Computed values

Compound & Space group & Theory & Result \\
\hline
KAu4Sn6 & Fddd & r²SCAN & elastic constant (C44) 17.3 GPa; elastic constant (C55) 35.3 GPa; elastic constant (C66) 24.1 GPa \\
MgCu2Ga3 & Immm & r²SCAN & calculated band gap 0.0 eV \\
Al$_2$Ba$_5$Se$_8$ & Cmce & r2SCAN+rVV10 & mean Bader basin volume (Ba) 27.2 Å³; mean Bader basin volume (Al) 6.0 Å³; mean Bader basin volume (Se) 37.5 Å³ \\
SbAs3 & R-3m & r2SCAN+rVV10 & permittivity at 633 nm (ε1) 5.4; permittivity at 633 nm (ε2) 24 \\
BePtF6 & R-3 & r²SCAN & volume 10 Å³ per atom \\
Ca$_3$C$_3$S & P1 & r²SCAN & shear modulus 31.6 GPa; Young's modulus 81.9 GPa; Poisson ratio 0.29; density 2.55 g/cm³; hydrostatic bulk modulus 63.7 GPa; universal anisotropy index 4.2 \\
HgK$_2$GeBr$_6$ & R3 & r2SCAN+rVV10 & electrons per atom (filled shells, K 3p) 6.0; band centre from the valence band top (filled shells, K 3p) -13.16 eV; electrons per atom (filled shells, Hg 5d) 10; band centre from the valence band top (filled shells, Hg 5d) -6.51 eV; electrons per atom (filled shells, Ge 4s) 1.9; band centre from the valence band top (filled shells, Ge 4s) -6.51 eV \\
In2CrZr2S6 & C2/m & r²SCAN & quadrupole coupling size (Cr) 18.6 MHz; highest NQR line (Cr) 9.47 MHz; field gradient Vzz (Zr) 1.21 ×10²¹ V/m²; field gradient's asymmetry (Zr) 0.46; quadrupole coupling size (Zr) 5.13 MHz; highest NQR line (Zr) 1.48 MHz \\
K2PdH4 & I4/mmm & r2SCAN shifted to the HSE06 gap & refractive index at 589 nm (across c) 1.79; refractive index at 589 nm (along c) 1.75 \\
PdRh$_2$Zr$_3$ & P4/mmm & r²SCAN & plasma frequency 5.42 eV; rms Fermi velocity 4.69 ×10⁵ m/s; resistivity times mean free path 8.33 ×10⁻¹⁶ Ω m²; lowest plasma frequency 4.16 eV; highest plasma frequency 5.95 eV; resistivity times mean free path along best axis 7.08 ×10⁻¹⁶ Ω m² \\
CuCo$_2$La$_6$ & Immm & r²SCAN & magnetic moment 0.0 μB per atom \\
Ga$_2$SrO$_4$ & P2$_1$/c & r²SCAN & hole mass (along a) 39 m_e \\
Li$_3$MoP$_2$O$_8$ & C2/m & r2SCAN+U shifted to the HSE06 gap & onset of direct absorption at 1 per μm 4.27 eV; calculated onset above band gap 0.24 eV; onset of direct absorption at 10 per μm 4.40 eV; direct absorption at 589 nm 0.00 per μm; efficiency of an ideal solar cell 0.5 μm thick by direct absorption 0.0 % \\
La4As2SeS & Imma & r2SCAN+rVV10 & resistivity times mean free path along worst axis 23.0 ×10⁻¹⁶ Ω m² \\
SnIn$_4$GeSe$_8$ & R3m & r2SCAN+rVV10 & volume 27 Å³ per atom \\
CoTlSbCl$_6$ & P312 & HSE & calculated band gap 3.2 eV \\
C$_{18}$H$_{16}$FNO$_2$S$_2$ & P$\bar{1}$ & r2SCAN+rVV10 & energy above hull 216 meV/atom; cohesive energy 4.99 eV/atom; density 1.52 g/cm³ \\
C$_9$H$_{16}$ClCuNO$_8$ & P$\bar{1}$ & r2SCAN+rVV10 & bulk modulus 23 GPa \\
ZnCu$_2$Nb & P4/mmm & r²SCAN & mean Bader charge (Nb) 0.68 e; mean Bader charge (Cu) -0.41 e; mean Bader charge (Zn) 0.14 e \\
Ca2YSc & P4mm & r²SCAN & states at the Fermi level 0.95 per eV per atom \\
C$_{10}$H$_{14}$CdN$_4$O$_4$ & P$\bar{1}$ & r2SCAN+rVV10 & shear modulus 5.1 GPa; Young's modulus 13.7 GPa; Poisson ratio 0.34; density 1.98 g/cm³; hydrostatic bulk modulus 12.2 GPa; universal anisotropy index 10 \\
Cu$_3$AgO$_4$ & P4$_2$/m & r²SCAN & distance to the next valence band of its spin 0.02 eV \\
InAgGeO$_4$ & I$\bar{4}$ & r²SCAN & volume 16 Å³ per atom \\
In$_2$IrBa$_3$ & C2/c & r²SCAN & field gradient Vzz (In) -18.8 ×10²¹ V/m²; field gradient's asymmetry (In) 0.23; quadrupole coupling size (In) 351 MHz; highest NQR line (In) 58.2 MHz \\
GaSi$_3$C$_3$N & Pm & r²SCAN & elastic constant (C11) 539 GPa; elastic constant (C12) 60.0 GPa; elastic constant (C13) 65.7 GPa; elastic constant (C22) 489 GPa; elastic constant (C23) 112 GPa; elastic constant (C33) 482 GPa \\
LaAuZn2Ge & Imm2 & r²SCAN & states at Fermi level with spin-orbit coupling 0.33 per eV per atom \\
C10H18Cl3EuN2O5 & P-1, #2 & r2SCAN+rVV10 & calculated least direct gap 0.24 eV \\
Ca2Pd3ZnGa4 & P-4m2 & r²SCAN & interband ε2 (0.5 eV) 95; interband ε2 (0.75 eV) 50; interband ε2 (1 eV) 35; interband ε2 (1.25 eV) 26; interband ε2 (1.5 eV) 18; interband ε2 (2 eV) 8.3 \\
Tl$_2$Cs$_3$Br$_7$ & I4/mmm & HSE & calculated band gap 0.0 eV \\
Cr$_2$Gd$_2$C$_3$ & C2/m & r²SCAN & shear modulus 67.6 GPa; Young's modulus 176 GPa; Poisson ratio 0.30; density 7.82 g/cm³; hydrostatic bulk modulus 146 GPa; universal anisotropy index 0.72 \\
CuSe & Cmcm & r2SCAN+rVV10 & width of hyperbolic range 0.32 eV; mean interband ε2 from 800 to 2500 nm 25 \\
MgHgSe$_2$O$_8$ & C2/m & r²SCAN & volume 14 Å³ per atom \\